A Si interstitial in zinc-blende InAs was studied in DD-RSH-CAM (remark: a lower state may be missing; this method missed its lab check), where its highest stable charge equals 2 e and its lowest stable charge equals 0.00 e.

Cl substituting for O in wurtzite ZnO (space group P6$_3$mc) was studied in r2SCAN with HSE06 band edges (remark: a further charge may be stable; this method missed its lab check), where its highest stable charge equals 1 e and its lowest stable charge equals 0.00 e.

Cr on Al's site in CuAu-ordered GaAlAs2 (space group P-4m2) (an ordered alloy) was studied in HSE06 hybrid DFT (remark: this method missed its lab check), where its highest stable charge equals 1 e.

Within r2SCAN+rVV10 with HSE06 band edges, a Cr interstitial in 2H-MoS$_2$ (remark: a lower state may be missing; a charge may not be stable; a further charge may be stable) is found to have a highest stable charge of 2 e.

Within r2SCAN with HSE06 band edges, a substitutional Cu atom in diamond cubic Si (space group Fd-3m) (remark: a further charge may be stable; this method missed its lab check) is found to have a highest stable charge of 0.00 e.

Within HSE06 hybrid DFT, In substituting for B in h-BN is found to have a highest stable charge of 1 e and a lowest stable charge of -2 e.

A Mn interstitial in ZnInGaO$_4$ (space group R3m) was studied in r2SCAN with HSE06 band edges (remark: a lower state may be missing; the guest may have taken a host atom's site; a further charge may be stable), where its highest stable charge equals 4 e.

Within HSE06 hybrid DFT, As substituting for Ga in zinc-blende GaSb (space group F-43m) (remark: a further charge may be stable; a charge may not be stable) is found to have a highest stable charge of 2 e.